DFT results

Calculations on La2ScGa (#11) with r²SCAN yield a lightness (L*) of 81, a CIELAB a* of 0.00, a b* value of 1 and a metric chroma C*_ab of 1.
Calculations on La2Ni4SnSb3 (#115) with r²SCAN yield a lightness (L*) of 73, a CIELAB a* of 0.00, a b* value of 7 and a metric chroma C*_ab of 7.
Calculations on YPtCu4 (#216) with r²SCAN yield a lightness (L*) of 73, a CIELAB a* of 10, a b* value of -8 and a metric chroma C*_ab of 13.
With r²SCAN, we obtain for Gd2PdSi3 (#191) a lightness (L*) of 75, a CIELAB a* of -1, a b* value of 2 and a metric chroma C*_ab of 3.
Calculations on Ta2RhTe6 (#12) with r2SCAN+rVV10 yield a lightness (L*) of 68, a CIELAB a* of 2, a b* value of 2 and a metric chroma C*_ab of 2.
With r²SCAN, we obtain for TaRh3 (R-3m) a lightness (L*) of 79, a CIELAB a* of 1, a b* value of -6 and a metric chroma C*_ab of 6.
With r²SCAN, we obtain for VRuRh (P3m1) a lightness (L*) of 86, a CIELAB a* of -1, a b* value of -1 and a metric chroma C*_ab of 2.
Calculations on NiRh3As2 (#72) with r²SCAN yield a lightness (L*) of 76, a CIELAB a* of 2, a b* value of 0.00 and a metric chroma C*_ab of 2.
Calculations on Hf4AuInN2 (#187) with r²SCAN yield a lightness (L*) of 78, a CIELAB a* of 2, a b* value of 7 and a metric chroma C*_ab of 7.
Calculations on Co4GaS8 (#216) with r²SCAN yield a lightness (L*) of 70, a CIELAB a* of -2, a b* value of 4 and a metric chroma C*_ab of 4.
Calculations on Zr3O (#167) with r²SCAN yield a lightness (L*) of 78, a CIELAB a* of 0.00, a b* value of 3 and a metric chroma C*_ab of 3.
With r2SCAN+rVV10, we obtain for BaSn2Bi (#63) a lightness (L*) of 79, a CIELAB a* of -1, a b* value of 0.00 and a metric chroma C*_ab of 1.
Calculations on SrCaAu2As2 (#164) with r²SCAN yield a lightness (L*) of 73, a CIELAB a* of -2, a b* value of 0.00 and a metric chroma C*_ab of 2.
With r²SCAN, we obtain for Ca3Ga2Si3 (#63) a lightness (L*) of 72, a CIELAB a* of -2, a b* value of -2 and a metric chroma C*_ab of 3.
With r²SCAN, we obtain for Ba2AgIrO6 (Fm-3m) a lightness (L*) of 58, a CIELAB a* of -11, a b* value of -12 and a metric chroma C*_ab of 16.
With r²SCAN, we obtain for ScPdSn2 (#123) a lightness (L*) of 81, a CIELAB a* of 0.00, a b* value of 1 and a metric chroma C*_ab of 1.
Calculations on Sc2Pd4GeSi (#38) with r²SCAN yield a lightness (L*) of 76, a CIELAB a* of 0.00, a b* value of 2 and a metric chroma C*_ab of 2.
With r²SCAN, we obtain for Mn2CuGa4 (#139) a lightness (L*) of 77, a CIELAB a* of 0.00, a b* value of 2 and a metric chroma C*_ab of 2.
With r2SCAN+U, we obtain for Ba3Fe2O7 (#139) a lightness (L*) of 50, a CIELAB a* of 3, a b* value of -12 and a metric chroma C*_ab of 13.
Calculations on Ag8Zn3Ga2 (C2/m) with r²SCAN yield a lightness (L*) of 88, a CIELAB a* of -1, a b* value of 3 and a metric chroma C*_ab of 3.
Calculations on YScIr2 (#65) with r²SCAN yield a lightness (L*) of 77, a CIELAB a* of 7, a b* value of 26 and a metric chroma C*_ab of 27.
With r²SCAN, we obtain for Mn2NiRhN (P4/mmm) a lightness (L*) of 80, a CIELAB a* of -4, a b* value of 5 and a metric chroma C*_ab of 7.
Calculations on Ag2Zn7Ga2 (#12) with r²SCAN yield a lightness (L*) of 89, a CIELAB a* of 0.00, a b* value of -1 and a metric chroma C*_ab of 1.
Calculations on Ga2Sn (#227) with r²SCAN yield a lightness (L*) of 97, a CIELAB a* of 0.00, a b* value of 0.00 and a metric chroma C*_ab of 0.00.
With r²SCAN, we obtain for Sc6Sb2P (P-62m) a lightness (L*) of 70, a CIELAB a* of 9, a b* value of 5 and a metric chroma C*_ab of 10.
With r²SCAN, we obtain for Y3Pd2Au (#65) a lightness (L*) of 74, a CIELAB a* of 3, a b* value of 18 and a metric chroma C*_ab of 19.
With r²SCAN, we obtain for MgNb3Ir4 (#123) a lightness (L*) of 80, a CIELAB a* of -2, a b* value of -1 and a metric chroma C*_ab of 3.
With r²SCAN, we obtain for Sr2Pd4Sn3Ge (#115) a lightness (L*) of 85, a CIELAB a* of -2, a b* value of 19 and a metric chroma C*_ab of 19.
With r²SCAN, we obtain for ErAgPb (#189) a lightness (L*) of 77, a CIELAB a* of -1, a b* value of -3 and a metric chroma C*_ab of 3.
Calculations on Sr2Pt (#12) with r2SCAN+rVV10 yield a lightness (L*) of 72, a CIELAB a* of 0.00, a b* value of 14 and a metric chroma C*_ab of 14.
With r²SCAN, we obtain for Ti2CrCo (Fm-3m) a lightness (L*) of 76, a CIELAB a* of 3, a b* value of 2 and a metric chroma C*_ab of 3.
With r²SCAN, we obtain for Na3Pd3In2 (P-62m) a lightness (L*) of 76, a CIELAB a* of 0.00, a b* value of -2 and a metric chroma C*_ab of 2.